DFT results

the aqueous cleavage of the Y-O bond of Y(OH)2(H2O)-OSi(OH)3 (a cluster model of a silicate of Y) by HF, 3 further explicit waters, etchant at 1 mol/L, an alternative to the lowest path found, a path on which the metal first binds the new group
functional: ωB97M-V/SMD//B3LYP-D4
remark: this method missed its lab check; the metal has fewer neighbors than in many solids, so may react far more easily than its film; the metal may hold too few waters; ωB97M-V's barriers on metals are below measured ones; forms with a further bridge, which can be much lower, were left out
Gibbs free energy barrier at 25 °C (largest rise from the reactants or any preceding minimum): 55.7 kJ mol⁻¹

m-Hf0.5Zr0.5O2 (110) slab in vacuum (P21/c, 8 cation layers), alternating Hf and Zr planes, -3% biaxial strain, clean surfaces
functional: r2SCAN+rVV10
remark: not checked against measurements; the k-mesh can miss a band edge
bulk-referenced EA on the higher-vacuum-level side of the slab: 1.65 eV
bulk-referenced electron affinity (lower-vacuum-level side): 1.59 eV

restructured amorphous InGaZnO4 bearing OH groups, of which 1.7 per nm² have been replaced with bromine, 1.16 nm² surface cell
functional: rev-vdW-DF2//r2SCAN+rVV10
remark: one patch of a glass that a learned potential made
modification-induced vacuum level shift, measured against the potential deep inside the slab: 0.60 eV

CH2CH2CH2CHCHCH ring adsorbed on W(110)
functional: rev-vdW-DF2
Bader net charge Q_ads: -0.96 e
ΔΦ (after minus before adsorption) at one adsorbate per 1.14 nm²: -0.84 eV
wavenumber of the stiffest harmonic adsorbate mode: 2969 cm^-1